Computed values

r²SCAN predicts that Co₂PtNiSi₄ (cobalt platinum nickel silicide) (Pm) (+2% biaxial strain in the (010) plane) has a DOS near EF (about ±0.2 eV) of 0.310 states/eV per atom. DFT-LDA gives FeCoNi2 (Pmm2) a DOS near EF (about ±0.2 eV) of 1.101 states/eV per atom, a ⟨vF⟩ of 2.503 10⁵ m/s, an electron spin polarization in an energy window around EF of -65.42 % and a highest spin magnetic moment among all atomic sites of 2.569 Bohr magnetons. GGA-PBEsol predicts that B2 PtTi (Pm-3m) has a DOS near EF (about ±0.2 eV) of 1.405 states/eV per atom and a ⟨vF⟩ of 3.952 10⁵ m/s. revPBE predicts that TaNbMoP₃ (tantalum niobium molybdenum phosphide) (P3m1) has a DOS near EF (about ±0.2 eV) of 0.379 states/eV per atom. DFT-LDA gives GaSe (gallium selenide) (P6₃/mmc) (started as wurtzite) a DOS near EF (about ±0.2 eV) of 0.331 states/eV per atom and a ⟨vF⟩ of 6.085 10⁵ m/s. GGA-PBEsol gives beta-SrSi2 (I41/amd) a DOS near EF (about ±0.2 eV) of 0.277 states/eV per atom. GGA-PBE gives L1₂-ordered Pt₃Ag a DOS near EF (about ±0.2 eV) of 0.939 states/eV per atom and a ⟨vF⟩ of 4.158 10⁵ m/s. GGA-PBE predicts that eta2-AlCu has a DOS near EF (about ±0.2 eV) of 0.206 states/eV per atom.